Calculated properties

Crystal; Symmetry; Functional; Result
MgBi2; C2/m; r2SCAN+rVV10; "field gradient Vzz (Mg) 1.02 ×10²¹ V/m²; field gradient's asymmetry (Mg) 0.94; quadrupole coupling size (Mg) 4.88 MHz; highest NQR line (Mg) 1.31 MHz"
Fe2CoAl; P4mm; r2SCAN; "field gradient Vzz (Co) -0.95 ×10²¹ V/m²; field gradient's asymmetry (Co) 0.00; quadrupole coupling size (Co) 9.63 MHz; highest NQR line (Co) 2.06 MHz; field gradient Vzz (Al) 0.02 ×10²¹ V/m²"
Co3Al; Cmcm; r2SCAN; "field gradient Vzz (Al) 0.13 ×10²¹ V/m²; field gradient's asymmetry (Al) 0.62; quadrupole coupling size (Al) 0.475 MHz; highest NQR line (Al) 0.134 MHz"
Sc2CBr2; R-3m; r2SCAN+rVV10; "field gradient Vzz (Sc) 0.30 ×10²¹ V/m²; field gradient's asymmetry (Sc) 0.00; quadrupole coupling size (Sc) 1.61 MHz; highest NQR line (Sc) 0.345 MHz; field gradient Vzz (C) 0.06 ×10²¹ V/m²; field gradient's asymmetry (C) 0.00"
SrRuIn4; Pmma; r2SCAN; "field gradient Vzz (Sr) -4.41 ×10²¹ V/m²; field gradient's asymmetry (Sr) 0.87; quadrupole coupling size (Sr) 32.6 MHz; highest NQR line (Sr) 5.08 MHz; field gradient Vzz (Ru) 2.03 ×10²¹ V/m²; field gradient's asymmetry (Ru) 0.92"
CaSnWO6; P-31c; r2SCAN; "field gradient Vzz (W) 8.29 ×10²¹ V/m²; field gradient's asymmetry (W) 0.00; field gradient Vzz (O) 3.28 ×10²¹ V/m²; field gradient's asymmetry (O) 0.72; quadrupole coupling size (O) 2.03 MHz; highest NQR line (O) 0.563 MHz"
Rb3SiS3; C2/m; r2SCAN+rVV10; "field gradient Vzz (Si) -2.43 ×10²¹ V/m²; field gradient's asymmetry (Si) 0.01"
C22H16F6O2S2; P-1; r2SCAN+rVV10; "field gradient Vzz (O) 17.8 ×10²¹ V/m²; field gradient's asymmetry (O) 0.67; quadrupole coupling size (O) 11.0 MHz; highest NQR line (O) 3.08 MHz; field gradient Vzz (S) -28.2 ×10²¹ V/m²; field gradient's asymmetry (S) 0.63"